Calculated properties

compound	space group	method	result
tetragonal AgBiCr$_4$O$_{14}$	I4, no. 79	r2SCAN	number of electrons in occupied 4d states per Ag atom 9.8; Ag 4d-band center vs. VBM (occupied states) -0.81 eV; number of electrons in occupied 6s states per Bi atom 1.8; Bi 6s-band center vs. VBM (occupied states) -7.92 eV; number of electrons in occupied 6p states per Bi atom 1.0; Bi 6p-band center vs. VBM (occupied states) -4.83 eV
La2Sb	I4/mmm	r2SCAN+rVV10	wavelength of the reflectance dip 440 nm; reflectance at the dip 37 %